Calculated properties

MACE-MPA-0 (machine-learned potential) run on rhombohedral NbTaLiNaO6 [No. 146], (1+1) SL finished: energy of formation = -2.71 eV per atom
TPSS run on orthorhombic CoIrSi2 [No. 26] finished: density of states within about 0.4 eV of the Fermi level = 0.402 states/eV per atom
DFT (PBE) run on Ni6GaGe [P4/mmm], 1 + 1 superlattice finished: largest spin moment on one atom = 0.203 μB
DFT (LDA) run on tetragonal NaLaTi2O6 (sodium lanthanum titanate) [No. 123] finished: mean electron mass = 0.56 electron masses
PBE+D3(BJ) run on BiInPBr, nanosheet, double layer, interlayer rotation 180°, Bi at the Br top site (remark: doubtful) finished: density of states within about 0.2 eV of the Fermi level = 0.214 states/eV per atom
vdW-DF-cx run on ZnAl2S4 (zinc thioaluminate), nanosheet (remark: doubtful: it includes the strain energy of another functional's geometry) finished: energy of formation = -1.00 eV per atom
PBE+D3(BJ) run on BiSbTe3, sheet, two layers, turned 180°, Te over Bi finished: lattice constant a = 4.294 Å, mean distance to the nearest neighbour = 3.054 Å, height between the outermost atoms = 17.79 Å, spacing of the two layers' centres = 10.29 Å
optB86b-vdW run on trigonal VGeSe4 [No. 164], (2+2) SL finished: computed band gap = 0.00 eV